{"formula": "unmodified RuAl (110) surface", "case": "ordered monolayer of the carboxylic acid C13H23F3O2 (R-COOH → RCOO* + ½ H2, R = 12,12,12-trifluorododecyl), 3.19 molecules per nm², 2 per cell", "xc": "rev-vdW-DF2", "remark": "not checked against measurements; r2SCAN+rVV10's magnetism here may be an artefact", "ΔE_rxn per molecule (vs uncoated surface + gas, negative if favourable) [eV]": -2.23, "reaction energy per unit area relative to the uncoated surface and gas-phase molecules (negative = favorable) [eV/nm²]": -7.1, "φ (uncoated substrate) [eV]": 4.95}